Computed values

With r²SCAN+rVV10, we obtain for Ti8Li5O16 (P1) a plasma frequency along the a axis of 1.23 eV, a plasma frequency along the b axis of 1.87 eV, a Drude plasma frequency for E ∥ c of 1.78 eV and a free-carrier plasma frequency along the direction where it is highest of 2.31 eV.
With r²SCAN, we obtain for NbSr2O4 (I4/mmm) a plasma frequency along the a axis of 3.60 eV, a plasma frequency along the b axis of 3.60 eV and a Drude plasma frequency for E ∥ c of 0.30 eV.
With r²SCAN+rVV10, we obtain for As3Se4 (C2/m) a plasma frequency along the a axis of 3.95 eV, a plasma frequency along the b axis of 3.09 eV, a Drude plasma frequency for E ∥ c of 1.68 eV and a free-carrier plasma frequency along the direction where it is highest of 4.04 eV.
With r²SCAN+rVV10, we obtain for NbTi2O6 (P-31m) a plasma frequency along the a axis of 1.45 eV, a plasma frequency along the b axis of 1.45 eV, a Drude plasma frequency for E ∥ c of 2.32 eV and a free-carrier plasma frequency along the direction where it is highest of 2.32 eV.
With r²SCAN+rVV10, we obtain for Sn3Te4 (R-3m) a plasma frequency along the a axis of 3.43 eV, a plasma frequency along the b axis of 3.43 eV, a Drude plasma frequency for E ∥ c of 2.93 eV and a free-carrier plasma frequency along the direction where it is highest of 3.43 eV.
Calculations on Nb2AuSe6 (C2/m) with r²SCAN+rVV10 yield a plasma frequency along the a axis of 0.90 eV, a plasma frequency along the b axis of 3.46 eV, a Drude plasma frequency for E ∥ c of 0.96 eV and a free-carrier plasma frequency along the direction where it is highest of 3.46 eV.
With r²SCAN, we obtain for ThLaTe6 (Amm2) a plasma frequency along the a axis of 6.71 eV, a plasma frequency along the b axis of 6.69 eV and a Drude plasma frequency for E ∥ c of 0.17 eV.
Calculations on RuBaB (P4/nmm) with r²SCAN yield a plasma frequency along the a axis of 3.03 eV, a plasma frequency along the b axis of 3.03 eV and a Drude plasma frequency for E ∥ c of 0.74 eV.
With r²SCAN+rVV10, we obtain for Li4Ba3Bi4 (Immm) a plasma frequency along the a axis of 1.17 eV, a plasma frequency along the b axis of 1.92 eV, a Drude plasma frequency for E ∥ c of 0.56 eV and a free-carrier plasma frequency along the direction where it is highest of 1.92 eV.
With r²SCAN+rVV10, we obtain for In3Te2 (R-3m) a plasma frequency along the a axis of 3.36 eV, a plasma frequency along the b axis of 3.36 eV, a Drude plasma frequency for E ∥ c of 4.85 eV and a free-carrier plasma frequency along the direction where it is highest of 4.85 eV.
With r²SCAN+rVV10, we obtain for thiospinel Ir2CuS4 a plasma frequency along the a axis of 2.31 eV, a plasma frequency along the b axis of 2.31 eV, a Drude plasma frequency for E ∥ c of 2.31 eV and a free-carrier plasma frequency along the direction where it is highest of 2.31 eV.
Calculations on SnTlY (I4_1/amd) with r²SCAN+rVV10 yield a plasma frequency along the a axis of 4.33 eV, a plasma frequency along the b axis of 4.33 eV, a Drude plasma frequency for E ∥ c of 3.34 eV and a free-carrier plasma frequency along the direction where it is highest of 4.33 eV.
Calculations on Sn3BiTe4 (R-3m) with r²SCAN+rVV10 yield a plasma frequency along the a axis of 5.06 eV, a plasma frequency along the b axis of 5.06 eV, a Drude plasma frequency for E ∥ c of 3.34 eV and a free-carrier plasma frequency along the direction where it is highest of 5.06 eV.
With r²SCAN+rVV10, we obtain for PtSbTe (P2_13) a plasma frequency along the a axis of 4.03 eV, a plasma frequency along the b axis of 4.03 eV, a Drude plasma frequency for E ∥ c of 4.03 eV and a free-carrier plasma frequency along the direction where it is highest of 4.03 eV.
With r²SCAN+rVV10, we obtain for MoTa4C4 (I4/m) a plasma frequency along the a axis of 4.26 eV, a plasma frequency along the b axis of 4.26 eV, a Drude plasma frequency for E ∥ c of 3.32 eV and a free-carrier plasma frequency along the direction where it is highest of 4.26 eV.
Calculations on Ga2Ni2Y (I4/mmm) with r²SCAN+rVV10 yield a plasma frequency along the a axis of 4.84 eV, a plasma frequency along the b axis of 4.84 eV, a Drude plasma frequency for E ∥ c of 5.00 eV and a free-carrier plasma frequency along the direction where it is highest of 5.00 eV.
With r²SCAN+rVV10, we obtain for Nb3Ge2 (P4/mbm) a plasma frequency along the a axis of 4.16 eV, a plasma frequency along the b axis of 4.16 eV, a Drude plasma frequency for E ∥ c of 2.59 eV and a free-carrier plasma frequency along the direction where it is highest of 4.16 eV.
Calculations on LiHf3Se6 (P-31m) with r²SCAN+rVV10 yield a plasma frequency along the a axis of 3.29 eV, a plasma frequency along the b axis of 3.29 eV, a Drude plasma frequency for E ∥ c of 0.94 eV and a free-carrier plasma frequency along the direction where it is highest of 3.29 eV.
Calculations on Pb2Rh3S2 (R-3m) with r²SCAN+rVV10 yield a plasma frequency along the a axis of 2.85 eV, a plasma frequency along the b axis of 2.85 eV, a Drude plasma frequency for E ∥ c of 2.79 eV and a free-carrier plasma frequency along the direction where it is highest of 2.85 eV.
With r²SCAN+rVV10, we obtain for MgPt2Ge (Cmcm) a plasma frequency along the a axis of 5.93 eV, a plasma frequency along the b axis of 3.73 eV, a Drude plasma frequency for E ∥ c of 5.14 eV and a free-carrier plasma frequency along the direction where it is highest of 5.93 eV.
Calculations on Sn4LiS8 (R-3m) with r²SCAN+rVV10 yield a plasma frequency along the a axis of 2.62 eV, a plasma frequency along the b axis of 2.62 eV, a Drude plasma frequency for E ∥ c of 1.27 eV and a free-carrier plasma frequency along the direction where it is highest of 2.62 eV.
With r²SCAN, we obtain for Sn3GaBa4 (Pmm2) a plasma frequency along the a axis of 2.14 eV, a plasma frequency along the b axis of 2.11 eV and a Drude plasma frequency for E ∥ c of 0.36 eV.
Calculations on In2BiS4 (Imma) with r²SCAN+rVV10 yield a plasma frequency along the a axis of 2.74 eV, a plasma frequency along the b axis of 3.61 eV, a Drude plasma frequency for E ∥ c of 3.09 eV and a free-carrier plasma frequency along the direction where it is highest of 3.61 eV.
Calculations on Sn4NaSe8 (R-3m) with r²SCAN+rVV10 yield a plasma frequency along the a axis of 2.77 eV, a plasma frequency along the b axis of 2.77 eV, a Drude plasma frequency for E ∥ c of 1.22 eV and a free-carrier plasma frequency along the direction where it is highest of 2.77 eV.